compound  symmetry  system  functional  remark  result
Hf-doped SrTiO<sub>3</sub> perovskite (3 Hf replacing Ti per 8 f.u.)  -  single stress-free SQS, space group P1, pseudocubic axes a ≤ b ≤ c, single-domain response at 0 K and constant strain  LDA  the same calculation in r2SCAN+rVV10 missed its lab check; seems to include a switch that may be irreversible; the cell is polar, so this may be a frozen ferroelectric's response; omits the quantum motion that keeps real SrTiO3 non-polar  ε<sub>r</sub> along b between E = −1 and +1 MV/cm 170; change in b-axis polarization from 0 to 1 MV/cm, for the stiffer sign of the field 6.14 μC/cm2; stored energy density ∫E dP from 0 to 1 MV/cm along b, on the stiffer side of the P–E curve 2.80 J/cm³; ΔP<sub>b</sub> from 0 to 1 MV/cm (E ∥ b, softer sense) 23.78 μC/cm2; ESD at 1 MV/cm along b (softer bias polarity) 5.64 J/cm³
monoclinic zirconium dioxide  -  Si incorporated on the Zr sublattice, charge -1, spin 1/2, about C1 symmetry, nucleus: O with 3 Zr at 2.08 to 2.14 Å, 2.83 Å from the atom with the most spin  r2SCAN on HSE06 geometries  in a test radical the isotropic part was over 25% off the all-electron value  ¹⁷O Fermi contact term -42.1 MHz; anisotropic ¹⁷O hyperfine coupling constant b (A∥ = a + 2b) -3.86 MHz
fluorinated bixbyite In2O3(111), with 3.4 bridging F per nm², after replacing 2.3 O per nm² by 2 F each  -  reaction O(surface) + 2 HF(g) → 2 F(surface) + H2O(g), 1.78 nm² cell  RPBE//r2SCAN+rVV10  not checked against measurements; a rebuilt layer, which a real surface needn't reach  average reaction energy from zero to this coverage -0.85 eV; average reaction energy from 1.7 per nm² to this coverage -0.89 eV
a single Rh adatom on Rh(111) under 3% of biaxial compression  -  -  PBEsol  -  shortest distance to an Rh atom at the most stable adsorption site 2.46 Å; height above the topmost atom of the clean surface at the most stable adsorption site 1.97 Å; Bader charge at the most stable site 0.04 e; abs(m<sub>s</sub>) of the adatom from Hirshfeld partitioning, lowest-energy adsorption site 0.00 μ_B; hcp-site energy referenced to the fcc site 0.059 eV
rock salt hafnium mononitride  -  DFT-r2SCAN optimised crystal structure  r2SCAN + Boltzmann transport with a constant mean free path  not checked against measurements  relative resistivity change in a transverse magnetic field (orbital effect, averaged over three axes, B times mean free path of 100 T nm) 0.51 %; relative resistivity change in a transverse magnetic field (orbital effect, averaged over three axes, B times mean free path of 1000 T nm) 8.4 %; longitudinal Lorentz-force magnetoresistance Δρ/ρ<sub>0</sub> (three-axis mean, B × mean free path = 100 T nm) 0.29 %; longitudinal Lorentz-force magnetoresistance Δρ/ρ<sub>0</sub> (three-axis mean, B × mean free path = 1000 T nm) 2.8 %
W (tungsten)  Pm-3n  migration of the F interstitial, F<sub>2</sub> pressure of 1 bar, dilute limit assumed, compound phases excluded  r2SCAN + harmonic transition-state theory  not checked against measurements  log10 permeability in atoms/(m·s) at 100 °C -18.1; log10 permeability in atoms/(m·s) at 400 °C -2.2; log10 permeability in atoms/(m·s) at 800 °C 5.2
amorphous In-Ga-Zn oxide (In:Ga:Zn = 2:2:1)  -  O atom (bonded to 1 In, 2 Ga and 1 Zn at 1.85 to 2.37 Å), defect-free, quenched sample 7  HSE06 on r2SCAN geometries  such values missed their lab check; a learned potential made the glass; the sign means little, as η is near 1  oxygen-17 quadrupolar coupling C_Q 3.62 MHz
a-Al<sub>2</sub>O<sub>3</sub> with an OH site density of 7.2 sites/nm²  -  MoO2Cl2 adsorbed on a full inhibitor layer of hexamethyldisilazane (bound by SiMe3(NHSiMe3) + H* → SiC3H9* + SiC3H11N; 2.7 per nm²), less one molecule per cell,, supercell area of 1.11 nm²  optB88-vdW//r2SCAN+rVV10  not checked against measurements; one patch of a glass that a learned potential made; the slab has a lower form  adsorption energy for molecular (undissociated) adsorption, negative if favourable -1.20 eV
H⁻ + PH⁺ ion-pair channel of gas-phase PH<sub>2</sub> under electron impact  -  -  PBE0-D3(BJ)//ωB97X-D3(BJ)  not checked against measurements  thermochemical threshold E<sub>th</sub>(0 K) 12.86 eV
Pca21-phase Hf<sub>0.5</sub>Zr<sub>0.5</sub>O<sub>2</sub> doped with 6.25% Al and 3.12% Ge (cation-site basis) and containing 1.56% compensating O vacancies (O-site basis)  -  zero stress, one Zr<sub>15</sub>Hf<sub>14</sub>Al<sub>2</sub>GeO<sub>63</sub> SQS supercell, coherent switching, oxygen moving across the cation planes, Pbcm pathway  HSE06 on r2SCAN+rVV10 geometries  -  calculated energy gap (at the transition state) 4.8 eV
ZrO<sub>2</sub> with the monoclinic P21/c structure, Ga acceptors on 6.25% of the cation sublattice, O-site vacancies (1.56%) providing charge compensation  -  in-plane cell vectors of the polar phase's (111) plane scaled by +3% biaxial strain, own orientation of lowest energy, one special quasi-random Zr<sub>30</sub>Ga<sub>2</sub>O<sub>63</sub> cell  r2SCAN+rVV10  not checked against measurements  mean static relative permittivity at constant strain 22.5; static ε^S<sub>33</sub> in the film frame, long axis at ~55° and twofold axis at ~55° to the film normal, normal within the obtuse monoclinic angle 22.0; average ion-clamped dielectric constant ε<sub>∞</sub> 4.94; lowest principal static κ at fixed strain 19.5; intermediate principal component of the static permittivity tensor (clamped) 22.0; maximum principal static dielectric constant, strain-clamped 26.0
low-density a-InGaZnO<sub>4</sub> model with ρ = 5.53 g·cm⁻³  -  In atom (neighbours O at 2.07, 2.13, 2.14, 2.24 and 2.27 Å; nearest metal Ga at 3.02 Å; 7.21 Å from the defect) at an O vacancy holding one H (charge 0; as H on metal; the missing O was bonded to 1 In and 2 Ga; nearest metals Ga at 1.7 Å, In at 2.3 Å, Ga at 2.5 Å, Ga at 3.5 Å and Zn at 3.6 Å)  r²SCAN  a learned potential made the glass; it may ionize in a larger cell; this form is never the stable one in HSE06  N<sub>s</sub>↑ − N<sub>s</sub>↓ in the atom's PAW sphere 0.005 electrons; l = 1 projected spin population in the atom's PAW augmentation sphere 0.001 electrons; d-orbital spin population in the atom's PAW sphere 0.001 electrons